Crystal	Space group	System	Theory	Remark	Result
bare TiN(100)	-	reaction HfCl4 → HfCl3* + Cl*, 1.16 nm² cell	r²SCAN+rVV10	-	Bader atomic charge of the Ti atom taking part in the reaction, at the transition state 1.75 e; Bader atomic charge of the N atom taking part in the reaction, at the transition state -1.92 e; Bader atomic charge of the Hf atom taking part in the reaction, at the transition state 2.10 e; Bader atomic charge of the Cl atom taking part in the reaction, at the transition state -0.73 e
bare W(110)	-	bis(diethylamino)silane adsorbed on a full inhibitor layer of butanethiol (bound by BuSH → C4H9* + S* + ½ H2; 2.7 per nm²), less one molecule per cell,, 1.48 nm² cell	r²SCAN+rVV10	-	shortest adsorbate–surface H–W distance (H of the adsorbate, W of the surface) 1.82 Å; shortest adsorbate–surface Si–W distance (Si of the adsorbate, W of the surface) 2.56 Å; h(Si) of the precursor above the uppermost heavy atom of the unperturbed layer -2.3 Å; adsorbate net charge from Bader analysis -0.62 e
SiC	F-43m	cleavage fracture on (111) planes, split across an interplanar gap of 1.89 Å, exposing silicon on one face and carbon on the opposite face	r²SCAN+rVV10 on r²SCAN geometries	not checked against measurements	rigid-block cohesive strength estimated at the separation of maximum traction in r2SCAN 58.6 GPa
2×1-reconstructed Si(001) with rebonded SB steps, otherwise H-terminated	-	reaction Si2H6(g) → Si2H5* + H* (dissociative adsorption) at the two atoms of the upper terrace's last dimer (bare Si and bare Si), in-plane supercell area 4.73 nm²	rev-vdW-DF2//r²SCAN+rVV10	r2SCAN+rVV10 missed its lab check on barriers; a bare dimer is flat rather than buckled in some state	Ea (relative to the adsorbed state) 0.17 eV; transition state energy with respect to the isolated reactants -0.20 eV; reverse barrier height Eb,rev 2.01 eV; ΔE‡_overall, largest rise from any state to a subsequent one 0.17 eV
amorphous InGaZnO4 (cooled at 270 K/ps)	-	O atom (bonded to 4 In at 2.15 to 2.21 Å), defect-free, quenched sample 8	r²SCAN	such values missed their lab check; a learned potential made the glass	nuclear quadrupole coupling constant C_Q of ¹⁷O -1.67 MHz; EFG asymmetry parameter η 0.81
Ag at the fcc Rh Σ5 (210)[001] symmetric tilt GB	-	substitutional at a Rh site 3.7 Å from the GB plane, one solute per 0.81 nm²	r²SCAN	this method missed its lab check	segregation energy from substitutional solution in bulk rhodium (negative when the solute is bound) -0.11 eV
the gas-phase reaction CH3N(CH3)CHCH2 → HN(CH3)2 + C2H2	-	-	RPBE//PBE0-D3(BJ)	not checked against measurements	enthalpy of reaction at 298 K 150.2 kJ mol⁻¹
a-SiO2 (4.1 OH/nm²)	-	reaction WF6 → WF5* + F* at a full inhibitor layer of bis(dimethylamino)dimethylsilane (bound by SiMe2(NMe2)2 + H* → SiC4H12N* + C2H7N; 2.1 per nm²), 10 Pa gas pressure, 1.45 nm² cell	transition-state theory on r²SCAN+rVV10	not checked against measurements; an unconfirmed saddle; one patch of a glass that a learned potential made; the slab has a lower form; with estimated vibrations	log₁₀ of the Arrhenius prefactor for the surface reaction starting from the adsorbed state, in s⁻¹, at 400 °C 10.6; log10 of the rate constant from the adsorbed state in s⁻¹ at 400 °C 0.2